Simulation summary

PBEsol ΔSCF on r2SCAN+rVV10 geometries gives a surface Hf atom (bonded to 6 O, and to F of the adsorbate; 1.5 Å below the adsorbate-free surface's top heavy atom; one of 3 alike) beside the adsorbed product of the step O-H* + MoF6 → O-MoF5* + HF on HfO2(-111) (monoclinic, hydroxylated, 2.3 terminal OH nm⁻² + 2.3 bridging OH nm⁻²) (surface concentration Γ = 0.76 nm⁻²) (remark: its lab check passed, but had no case like this; its calibration, in a metal, may not carry over; the product may have lower forms; less sure for a transition metal in a compound) a Hf 4f7/2 core-level binding energy (CLBE, from the surface's pre-adsorption vacuum level, aligned to one measured peak) of 21.29 eV.
PBEsol ΔSCF on r2SCAN+rVV10 geometries predicts that a Hf atom (in Br2HHfS; bonded to S and 2 Br, and to 2 O of the surface) of the adsorbed product of the step O-HfBr3* + H2S → O-HfBr2(SH)* + HBr (earlier: HfBr4 binds at O-H and loses Br as HBr) on α-cristobalite SiO2(101) with 4.9 single silanols per nm² (coverage 0.61 per nm²) (remark: its lab check passed, but had no case like this; its calibration, in a metal, may not carry over; the product may have lower forms; less sure for a transition metal in a compound) has a Hf 4f7/2 core-level binding energy (CLBE, from the surface's pre-adsorption vacuum level, aligned to one measured peak) of 22.49 eV.